DFT results

[r2SCAN meta-GGA] Pt₁₂Ni₃Cu (P4/mmm): electronic density of states near the Fermi level (within about 0.4 eV) = 1.095 states/eV per atom, spin polarization near the Fermi level = -33.58 %, maximum local spin moment = 0.969 μ_B
[r2SCAN+D3(BJ)-ATM+SOC] CaAuF₄ (I4/mcm), neutral F vacancy, 24-atom supercell (remark: doubtful: the average over energy may be far from the value at the Fermi level itself, and can even change the other way): electronic density of states near the Fermi level (within about 0.4 eV) = 0.345 states/eV per atom
[MS-B86bl] B2 RuAl (Pm-3m), Cu substituting for Al, 1 in 16: electronic density of states near the Fermi level (within about 0.4 eV) = 0.794 states/eV per atom
[r2SCAN meta-GGA] TaMoN (P4/nmm), La substituting for Ta, 25% La: electronic density of states near the Fermi level (within about 0.4 eV) = 0.326 states/eV per atom
[r2SCAN meta-GGA] Cu₆BiSbSe₈ (Amm2): electronic density of states near the Fermi level (within about 0.4 eV) = 0.547 states/eV per atom, alloy formation enthalpy from the Pmm2 parent compounds Cu₃SbSe₄ and Cu₃BiSe₄ = -1.777 meV atom⁻¹
[BEEF-vdW] Sr₂Ca₆Ir (Fm3̄m): electronic density of states near the Fermi level (within about 0.4 eV) = 0.924 states/eV per atom
[r2SCAN meta-GGA] TaNbW₂ (P4/mmm), Nb-site Cr, 1 in every 8 substituted: electronic density of states near the Fermi level (within about 0.4 eV) = 0.700 states/eV per atom
[r2SCAN+rVV10+SOC] titanium monosulphide (P6̄m2), Ti-site Au, 1 in every 18 substituted: electronic density of states near the Fermi level (within about 0.4 eV) = 0.373 states/eV per atom
[mBEEF] LaYb₃S₆ (P2₁/m): electronic density of states near the Fermi level (within about 0.4 eV) = 0.000 states/eV per atom
[DFT (PBEsol)] Ti₂Pd₃(0 1 0) (Cmcm), slab thickness = 4.7 Å: electronic density of states near the Fermi level (within about 0.4 eV) = 1.009 states/eV per atom
[HSE06 hybrid DFT] Ge₂Si₁₃C (Cm), neutral Si vacancy (site 6 of 13), 32-atom supercell: electronic density of states near the Fermi level (within about 0.4 eV) = 0.131 states/eV per atom
[DFT-LDA] A15 Ta₃Au: electronic density of states near the Fermi level (within about 0.4 eV) = 1.123 states/eV per atom
[rVV10] TiHf₂TaSe₈ (C2/m), Se-site Te (next to 1 Hf and 2 Ta), 1 in every 24 substituted: electronic density of states near the Fermi level (within about 0.4 eV) = 0.401 states/eV per atom
[HSEsol] Pd8Cu2In (C2/m): electronic density of states near the Fermi level (within about 0.4 eV) = 0.504 states/eV per atom
[r2SCAN meta-GGA] ZrTi₂Ni₉ (C2/m), Ti-site Mg, 1 in every 6 substituted: electronic density of states near the Fermi level (within about 0.4 eV) = 0.730 states/eV per atom
[r2SCAN meta-GGA] SnGe11 (R3), N substituting for Ge (site 2 of 7), 1 in 44: electronic density of states near the Fermi level (within about 0.4 eV) = 0.089 states/eV per atom
[DFT (PBEsol)] Ru₂PtGa₄ (I4/mmm), neutral Ru-on-Ga antisite, 28-atom supercell: electronic density of states near the Fermi level (within about 0.4 eV) = 0.535 states/eV per atom
[HISS] Sr₂PdAg (P4/mmm), Sr-site K, 1 in every 16 substituted: electronic density of states near the Fermi level (within about 0.4 eV) = 0.373 states/eV per atom
[SCAN+rVV10] BaMg₆Ga₄ (P6̄m2), neutral Mg vacancy (11-fold site), 33-atom supercell: electronic density of states near the Fermi level (within about 0.4 eV) = 0.338 states/eV per atom
[WC] Sr₂CaCu₂ (P4/mbm), Ca-site La, 1 in every 6 substituted: electronic density of states near the Fermi level (within about 0.4 eV) = 0.688 states/eV per atom
[r2SCAN meta-GGA] CaAu₂GaAl (P4/nmm): electronic density of states near the Fermi level (within about 0.4 eV) = 0.389 states/eV per atom
[DFT (PBEsol)] Y₂Pd₄GaSn₃ (P4̄m2), neutral Pd vacancy (site 3 of 3), 30-atom supercell: electronic density of states near the Fermi level (within about 0.4 eV) = 0.552 states/eV per atom
[DFT (PBEsol)] Li2ReO3 (R-3c), Cr substituting for Re, 1 in 8 (remark: doubtful): electronic density of states near the Fermi level (within about 0.4 eV) = 0.247 states/eV per atom, spin polarization near the Fermi level = 22.44 %, total spin magnetic moment of the cell = 5.194 μ_B, maximum local spin moment = 2.512 μ_B
[AM05] Hf₅Co₂Au (I4/mcm): electronic density of states near the Fermi level (within about 0.4 eV) = 1.011 states/eV per atom
[HISS] Sr₂ZrTaO₆ (P1̄): electronic density of states near the Fermi level (within about 0.4 eV) = 0.200 states/eV per atom
[HSEsol] SnSi5C4Ge2 (Pmm2), neutral Si vacancy (site 5 of 5), 48-atom cell: electronic density of states near the Fermi level (within about 0.4 eV) = 0.065 states/eV per atom
[r2SCAN+rVV10+SOC] In3Se2 (R-3m): electronic density of states near the Fermi level (within about 0.4 eV) = 0.253 states/eV per atom
[r2SCAN meta-GGA] Chevrel phase CaMo₆S₈, S-site B (next to 1 Ca and 3 Mo), 1 in every 16 substituted: electronic density of states near the Fermi level (within about 0.4 eV) = 0.400 states/eV per atom
[HSE06 hybrid DFT] La₄SbP₂Se (P2/m): electronic density of states near the Fermi level (within about 0.4 eV) = 0.258 states/eV per atom
[DFT (PBEsol)] Sn3Ge3Si2 (Pm), P substituting for Sn (next to 2 Ge, 1 Si and 1 Sn), 1 in 12: electronic density of states near the Fermi level (within about 0.4 eV) = 0.167 states/eV per atom
[DFT (PBEsol)] Mg6In2N (P4/mmm): electronic density of states near the Fermi level (within about 0.4 eV) = 0.322 states/eV per atom
[DFT (PBEsol)] Ti₄ZnN₂ (Cmcm), neutral Ti vacancy (3-fold site), 42-atom supercell: electronic density of states near the Fermi level (within about 0.4 eV) = 0.511 states/eV per atom